crystal; space group; method; shear elastic modulus [GPa]; Young's modulus [GPa]
CuRu4Ta3; Im-3m, #229; r²SCAN; 113; 298